Crystal, System, Theory, Change in vacuum level on adsorption (after minus before) [eV]
"SiO₂(101) (α-cristobalite, single SiOH: 4.9 nm⁻²)", "intact adsorbed Ta(OMe)5, adsorbed at a surface density of 0.61 × 10¹⁴ per cm²", r2SCAN on r2SCAN+rVV10 geometries, -0.34